Simulation summary

According to DD-PBE0 on HSE06 geometries, a complex of a vacant N site and As replacing N in wurtzite GaN (charge 0, spin 1/2, about Cs symmetry, nucleus: Ga with 4 N at 1.94 to 1.96 Å, 5.56 Å from the atom with the most spin, mean of 2 alike) has a ⁶⁹Ga nuclear quadrupole coupling eQV_zz/h of 6.22 MHz and a spin-up minus spin-down electron count in the atom's Voronoi cell of 0.005 electrons.